Computed values

Calculations on ordered Sr₀.₅Ca₀.₅O (space group I4₁/amd) (+3% strain along [110], no Poisson relaxation) with rigid-ion Morse (force field) yield a total energy per atom referenced to zero strain of 6.143 meV atom⁻¹ and a σ (uniaxial, tension positive) of 4.170 GPa.